Calculated properties

r2SCAN+rVV10 predicts that one Na atom on free-standing monolayer 1T-ZrS2 with one S vacancy in the upper face (at the transition state for passing through) has an energy cost of deforming the sheet of 3.07 eV.
hybrid DFT (HSE06) predicts that the point defect W(Ga) in α-GaN (total spin moment of 0 μB in the +3 charge state and 1 μB in the +2 charge state) (remark: such values missed their lab check) has a reorganization energy in charge state +3, from the optimized geometry of charge state +2 of 0.66 eV, a Huang–Rhys factor in charge state +3, starting from the geometry of charge state +2 of 12, a 1D effective phonon energy ħΩ, charge +3, +3/+2 CCD of 47 meV, a reorganization energy in charge state +2, from the optimized geometry of charge state +3 of 0.63 eV, a Huang–Rhys factor in charge state +2, starting from the geometry of charge state +3 of 12 and a 1D effective phonon energy ħΩ, charge +2, +3/+2 CCD of 46 meV.
r2SCAN+rVV10 gives wurtzite Ga0.75Sc0.25N with La on 8.33% of the cation sites (stress-free, one quasi-random Ga32Sc12La4N48 cell) a mass density ρ of 5.461 g/cm3, an effective frequency of polar phonons polarized perpendicular to c of 494 cm^-1 and an effective polar phonon frequency along c of 419 cm^-1.
r2SCAN+rVV10//rev-vdW-DF2 predicts that AlCl3 on the Al/Rh-terminated (110) surface of RhAl (remark: the same calculation in rev-vdW-DF2 missed its lab check) has a surface binding energy of the adsorbate, E_b (negative if bound) of -2.15 eV and a reaction energy of formation from solid aluminum, gaseous HCl and gaseous H2 of -5.27 eV.
RPBE//rev-vdW-DF2 gives an adlayer of atomic C on Rh(211) (1.07 nm² cell) (remark: the surface itself rearranges; at best metastable in rev-vdW-DF2) a ΔE_f per adsorbate at 15.9 nm^-2 vs. CH4(g) and H2(g), mean of 2.36 eV.
DFT (r2SCAN) predicts that Cl trapped at a vacancy of Ti in TiAl3 in I4/mmm (Cl next to 3 Ti and 9 Al, one Al atom moved from its own site to a site of Ti) (remark: not checked against measurements) has an E_b of interstitial Cl to the vacancy (no ZPE, E_b > 0 for attraction) of 3.30 eV and an interstitial Cl–vacancy binding energy including zero-point energy (positive = attractive) of 3.32 eV.
r2SCAN-D4//ωB97X-D3(BJ) predicts that the product complex of the gas-phase ligand exchange Ta((CH3)3CN)(N(CH3)2)3 + AlH3 → TaH((CH3)3CN)(N(CH3)2)2 + AlH2(N(CH3)2) (singlet) (remark: not checked against measurements) has a relative enthalpy ΔH at 298 K (isolated reactants taken as zero) of -181.7 kJ/mol.
harmonic transition-state theory on RPBE//rev-vdW-DF2 predicts that CH3CHCH* dissociation to CH3CCH* + H* on Si-terminated RhSi(011), a MnP-type structure indexed with b < a < c has a log10 k_fwd (s⁻¹) at 200 °C of -0.5, a log10 k_fwd (s⁻¹) at 300 °C of 1.7, a log10 k_fwd (s⁻¹) at 400 °C of 3.3 and a 300 °C reverse rate constant per site at unit coverages, log10(k/s⁻¹) of 6.1.
HSE06 on r2SCAN+rVV10 geometries gives wurtzite GaN with 16.7% Zn and 16.7% Ti on the cation sublattice ((0001) film, -2% epitaxial strain, one Ga32Zn8Ti8N48 SQS supercell) (remark: this method missed its lab check) a calculated electronic band gap (counting any defect levels) of 2.32 eV.
hybrid DFT (HSE06) gives Hf on W's site in WO3 in P21/c (remark: this charge state isn't settled) a nearest-neighbor Hf-O distance (charge state +2) of 1.91 Å, an off-center distance of the Hf dopant, charge state +2 of 0.62 Å, a nearest-neighbor Hf-O distance (charge state +1) of 1.93 Å, an off-center distance of the Hf dopant, charge state +1 of 0.48 Å, a nearest-neighbor Hf-O distance (charge state -2) of 1.94 Å and an off-center distance of the Hf dopant, charge state -2 of 0.07 Å.
DD-PBE0 predicts that interstitial H in amorphous In-Zn oxide (In:Zn = 1:3) (remark: a learned potential made the glass; not checked against measurements; some of its traps are shallow in r2SCAN, and may ionise in a larger cell) has a standard deviation across samples of the thermodynamic (+1/-1) transition level, each charge state at its most stable site of 0.22 eV.
DFT (r2SCAN) gives a Ga atom (bonded to 4 O; 3.73 Å from the defect) at interstitial H (charge -1; as H on metal; nearest metals In at 1.8 Å, In at 2.0 Å, Ga at 2.8 Å, In at 3.0 Å and Ga at 3.7 Å) in amorphous indium gallium oxide with an atomic In:Ga ratio of 3:1 (remark: not checked against measurements; a learned potential made the glass; usually not the lowest form at this charge; without the cell's charged background, about 0.2 eV higher per unit of positive charge; with the core hole its sign may differ) a Ga 1s binding energy shift in the initial-state approximation, relative to the Ga mean in the pristine film of -0.46 eV and an initial-state ΔBE(Ga 1s) vs. the same atom without the defect of -0.07 eV.
r2SCAN with semicore states predicts that an O atom (bonded to 2 In, 1 Ga and 1 Zn at 1.85 to 2.29 Å) in amorphous InGaZnO4 (cooled at 3 K/ps) (defect-free, quenched sample 2) (remark: such values missed their lab check; a learned potential made the glass) has a C_Q (e²qQ/h) of ¹⁷O of 4.41 MHz.
hybrid DFT (HSE06) gives N on C's site with added H near the interface of SiO2 on 4H-SiC(11-20) (2.4 Å into the 4H-SiC from interface 1) (remark: one site in one model; the passivant doesn't stay bonded at the defect; its depth differs with its charge; not checked against measurements) a binding energy (positive if bound) relative to interstitial H 6.8 Å into the 4H-SiC (Fermi level at the VBM of 4H-SiC) of 0.57 eV.
r2SCAN+rVV10 on rescaled PBEsol geometries predicts that the ledge along [1-11] on the (110)-oriented surface of cubic W in Im-3m, cubic (unreconstructed, monatomic step, from vicinal (6 5 -1), terrace width 14.2 Å) (remark: this method missed its lab check) has a step energy per repeat unit along the edge of 600 meV and a ledge energy per unit length of 218.8 meV/Å.
HSE06 + transition-state theory with r2SCAN prefactors gives vacant O site in amorphous In–Ga–Zn oxide (In:Ga:Zn = 1:1:4) (N = 156 atoms, sample 5) (remark: a learned potential made the glass; not checked against measurements; corrected for the glass's own relaxation) a log₁₀ D_q (cm² s⁻¹), q = +2, at 100 °C of -20.1, a log₁₀ D_q (cm² s⁻¹), q = +2, at 200 °C of -16.1, a log₁₀ D_q (cm² s⁻¹), q = +2, at 300 °C of -13.5 and a log₁₀ D_q (cm² s⁻¹), q = +2, at 400 °C of -11.7.
r2SCAN+rVV10 predicts that the reaction Ru(tmm)(CO)3 → Ru(tmm)(CO)2* + CO* (Ru(tmm)(CO)3 = tricarbonyl(trimethylenemethane)ruthenium) at a full inhibitor layer of butylphosphonic acid (bound by BuPO3H2 → PC4H10O3* + H*; 3.8 per nm²), less one molecule per cell, on bare C54-phase TiSi2(001) (surface cell area 1.57 nm²) (remark: not checked against measurements; a surface atom is drawn up, over an unknown barrier; the slab has a lower form) has a reaction energy to the adsorbed products, relative to the separated reactants of 0.05 eV.
LAK on r2SCAN geometries gives a Ga atom (with a share of the trapped electrons; neighbours O at 1.87, 1.90 and 1.93 Å; nearest metal Zn at 2.53 Å; 1.55 Å from the defect) at an O vacancy (charge 0; the missing O was bonded to 1 Ga and 2 Zn; nearest metals Ga at 1.5 Å, Zn at 1.6 Å, Zn at 1.7 Å, Zn at 3.2 Å and Ga at 3.3 Å) in amorphous indium gallium zinc oxide with an atomic ratio of In:Ga:Zn = 1:1:2 (remark: such values missed their lab check; a learned potential made the glass) a ⁷¹Ga quadrupolar coupling constant C_Q of -7.6 MHz and an asymmetry η_Q of the quadrupole coupling tensor of 0.40.
scalar-relativistic r2SCAN predicts that a two-atom system of uncharged Co and W in free space (lowest-energy state found, μ > 0 for W(δ+) polarity) has a μ at 0.7 Å separation of 2.19 D, a μ at 0.8 Å separation of 1.30 D, a μ at 0.9 Å separation of 1.33 D, a μ at 1 Å separation of 1.32 D, a μ at 1.1 Å separation of 1.05 D and a μ at 1.2 Å separation of 0.62 D.
r2SCAN+rVV10//rev-vdW-DF2 gives Al(C2H5)3 on the Al-terminated (100) surface of RuAl (remark: the same calculation in rev-vdW-DF2 missed its lab check on binding energies) an adsorption free energy in the harmonic approximation at 200 °C and 10 Pa of -0.38 eV, an adsorption free energy in the harmonic approximation at 300 °C and 10 Pa of -0.07 eV and an adsorption free energy in the harmonic approximation at 400 °C and 10 Pa of 0.24 eV.
ωB97M-V//r2SCAN+rVV10 predicts that the etch step (*N)2(*NH)Si(NH2) + HF(g) → (*N)2SiF(NH2)···*NH2 (HF adding across the Si-N back bond (to *NH), with a neighbouring group of the surface as the proton's relay) on β-Si3N4(0001) with 6.0 NH2 and 6.0 NH per nm² (1.50 nm² cell) (remark: r2SCAN+rVV10 missed its lab check on barriers) has an activation energy from the adsorbed state of 1.29 eV, a relative energy of the transition state, with the separated reactants as zero of 0.62 eV and a reverse barrier of 0.27 eV.
r2SCAN+rVV10 predicts that t-ZrO2:Al (P42/nmc) with 6.25% Al on the cation sublattice and 1.56% charge-compensating V_O on the O sublattice (0% biaxial strain relative to the polar phase's (111) plane, lowest-energy orientation for this phase, one Zr30Al2O63 SQS cell) (remark: this method missed its lab check) has a mean strain-clamped static permittivity, electronic plus ionic of 41.8, a clamped out-of-plane static dielectric constant, with the fourfold axis tilted about 55° from the normal of 36.4, a smallest principal component of the clamped static dielectric tensor of 19.0, a middle eigenvalue of the static dielectric tensor at fixed strain of 46.1 and a maximum principal static dielectric constant, strain-clamped of 60.3.
DFT (r2SCAN) predicts that an In atom (bonded to 5 O; 3.28 Å from the defect) at an O vacancy (charge +2; the missing O was bonded to 1 In and 2 Ga; nearest metals Ga at 2.1 Å, In at 2.4 Å, Ga at 2.6 Å, In at 3.3 Å and In at 3.3 Å) in amorphous indium gallium oxide with an atomic In:Ga ratio of 2:1 (remark: not checked against measurements; a learned potential made the glass; without the cell's charged background, about 0.2 eV higher per unit of positive charge; with the core hole its sign may differ) has an In 1s binding energy shift in the initial-state approximation, relative to the In mean in the pristine film of -0.22 eV and an initial-state ΔBE(In 1s) vs. the same atom without the defect of 0.06 eV.
r2SCAN+rVV10 gives rock-salt MgO with 3 Be for Mg in 16 formula units (one quasi-random cell, stress-free) (remark: not checked against measurements) a ΔE vs. 0.812 rocksalt MgO + 0.188 wurtzite BeO of 257.4 meV per formula unit.
r2SCAN ΔSCF on r2SCAN+rVV10 geometries gives a surface Si atom (bonded to 3 O, and to O of the adsorbate; 3.3 Å below the adsorbate-free surface's top heavy atom) beside reacted acetone (inserted into a surface Si-O bond) on non-crystalline SiO2 carrying 4.1 fluorine atoms per nm² of surface (adsorbate coverage of 0.69 per nm²) (remark: its lab check passed, but had no case like this; one small patch, and a learned potential made the glass; the surface is metastable, as it has a lower form; other products may be lower) a Si 2p3/2 BE (vs. E_vac of the adsorbate-free surface, one-point calibration to experiment) of 109.13 eV, a ΔBE(Si 2p3/2) vs. the substrate peak of -0.38 eV, an initial-state Si 2p3/2 chemical shift referenced to the substrate signal of -0.30 eV and a final-state contribution to the Si 2p3/2 core-level shift relative to the substrate peak of -0.08 eV.
r2SCAN+rVV10 gives wurtzite AlN with 16.7% Ca and 16.7% Si on the cation sublattice ((0001) film, -2% epitaxial strain, one Al32Ca8Si8N48 SQS supercell) (remark: not checked against measurements) an a lattice parameter of 3.117 Å and a unit-cell edge c of 5.146 Å.
scalar-relativistic r2SCAN predicts that a two-atom system of uncharged V and Ni in free space (minimum-energy electronic state among those found) has a HOMO level at 0.5 Å separation of -4.05 eV, a HOMO level at 0.6 Å separation of -2.28 eV, a HOMO level at 0.7 Å separation of -4.10 eV, a HOMO level at 0.8 Å separation of -4.17 eV, a HOMO level at 0.9 Å separation of -3.22 eV and a HOMO level at 1 Å separation of -3.37 eV.
vdW-DF2 predicts that clean TiN(100) with adsorbed BCl3 (non-dissociative adsorption, θ = 0.86 nm⁻²) has a shortest bond from adsorbate B to surface N of 1.45 Å.
DFT (PBEsol) predicts that wurtzite GaN with 8.33% Lu on the cation sublattice (ε = +3% (biaxial), (0001) film, Ga44Lu4N48 SQS supercell, collective wurtzite-to-wurtzite inversion via the layered-hexagonal geometry) (remark: the same calculation in r2SCAN+rVV10 missed its lab check; real films switch at far lower fields) has a homogeneous-switching coercive field from the path's steepest slope, forward of 29.1 MV/cm and an intrinsic coercive field from max. dE/dP along the path, backward switching of 29.1 MV/cm.
PBE0-D3(BJ)//ωB97X-D3(BJ) predicts that RhCl(CO)2 + CH3CH(CH3)OH → Rh(CH3CH(CH3)O)(CO)2 + HCl (protonolysis, gas phase) (remark: the same calculation in ωB97M-V missed its lab check on transition metals' reaction enthalpies) has a H(products) − H(reactants) at 298 K of 48.5 kJ/mol.
DFT (r2SCAN) predicts that a Zn atom (neighbours O at 1.88, 1.90 and 1.98 Å; H at 1.75 Å; nearest metal Ga at 2.98 Å; 1.75 Å from the defect) at an O vacancy holding one H (charge 0; as H on metal; the missing O was bonded to 2 In and 1 Zn; nearest metals In at 1.8 Å, Zn at 2.0 Å, In at 2.2 Å, In at 3.5 Å and Ga at 3.5 Å) in amorphous indium gallium zinc oxide with an atomic ratio of In:Ga:Zn = 4:2:3 (remark: a learned potential made the glass; it may ionize in a larger cell; this form is never the stable one in HSE06) has a site-projected s spin magnetisation (PAW sphere) of 0.005 electrons, a n_p↑ − n_p↓ within the atomic PAW sphere of 0.025 electrons and a d contribution to the atomic spin moment inside the PAW sphere of 0.021 electrons.
r2SCAN+rVV10 on rescaled PBEsol geometries gives the (223) surface of NiSi2 (fluorite structure, unreconstructed, terrace ending in a whole Si-Ni-Si layer, vicinal to (111), second lowest-energy edge termination in PBEsol at midway chemical potentials, whose least coordinated atom is Si with 5 neighbours, with 1 more Si atom per period than the crystal and its terraces would have) (remark: not checked against measurements) a vacuum work function of 4.76 eV.